| crystal | case | functional | remark | Fermi contact coupling of 29Si at the atom carrying the most spin, charge state +1 [MHz] |
|---|---|---|---|---|
| O vacancy near the interface of SiO₂ with the polar basal-plane faces of 4H-SiC, model 3 | 2.7 Å into the amorphous SiO2 from interface 1, the Si face, (0001), of 4H-SiC against SiO2, at a site bonded to 2 Si | HSE06 hybrid DFT | one site in one model; this method missed its lab check | -1269.6 |